First-principles data

* KSrHfWO₆ in F4̄3m: r2SCAN+rVV10, from the Fermi surface average Drude plasma frequency 3.57 eV
* Ag₄Mn₃O₈ in R3̄m: r2SCAN+U max. atomic moment 2.67 μB, magnetisation μ0M 0.00 T, energy change from FM to the most stable non-FM ordering -2 meV per magnetic atom
* LiCu3 in Pm-3m: DFT-r2SCAN r2SCAN full-QHA average linear CTE at 300 K 20.4 10⁻⁶/K, degree of cancellation of the positive thermal expansivity contribution by negative-γ phonon modes at T = 300 K (r2SCAN meta-GGA) 0.00 %, Young's modulus times the square of the r2SCAN mean linear thermal expansion coefficient at 300 K 34.3 J/(m³ K²)
* InGa₃Al₃ in I4mm: DFT-r2SCAN volumetric mass density 5.23 g cm⁻³, energy relative to competing phases 97 meV/atom, D(EF) 0.40 per eV per atom
* Al₂TeO₆ in P4₂/mnm, temperature: 300: Boltzmann equation in r2SCAN average lattice thermal conductivity at 300 K from the Boltzmann transport equation with r2SCAN 32.72 W m⁻¹ K⁻¹, lowest directional κL at 300 K (r2SCAN, phonon BTE) 31.06 W m⁻¹ K⁻¹, κL,max/κL,min at 300 K (r2SCAN, BTE) 1.16, mean phonon Γ/ω at 300 K (r2SCAN BTE) 0.61 %, proportion of κL due to wave-like phonon tunnelling at 300 K (Boltzmann equation, r2SCAN) 1.21 %
* (310) Ca₄GeSi surface in Cmmm: DFT-r2SCAN (remark: perhaps lowered by a distortion) surface energy 0.6 J m-2
* Mo₂Os₂N in P6₃/mmc: vdW-DF-cx formation enthalpy -0.3 eV atom⁻¹
* 2H-tin disulfide: DFT-HSE06 (remark: or more) smallest HSE06-calculated vertical energy difference between the electron band and the next band near the CB edge 3 eV